[HSE06] SiO₂ on (110) silicon, O atom (bonded to 1 H at 0.97 Å and 2 Si at 1.74 to 1.87 Å; bonded to the added H; 1.0 Å into the amorphous SiO2 from the interface) at interstitial H (charge +1; 1.2 Å into the amorphous SiO2 from the interface) in a stack (remark: one small model of the interface): IAO atomic charge of oxygen in the electronic ground state = -0.73 e
[HSE06] film of HfO₂ on nitrided-SiO₂/Si(001), O atom (bonded to 4 Hf at 2.08 to 2.25 Å; 2.2 Å into the amorphous HfO2 from the SiO2/HfO2 interface nearest the channel's lower face) in a stack (remark: one small model of the interface): IAO atomic charge of oxygen in the electronic ground state = -0.76 e
[HSE06] amorphous Al₂O₃ capped with amorphous ZrO₂, O atom (bonded to 1 Al at 1.85 Å and 3 Zr at 2.07 to 2.52 Å; 0.6 Å into the amorphous ZrO2 from the interface) in a stack (remark: one small model of the interface): IAO atomic charge of oxygen in the electronic ground state = -0.83 e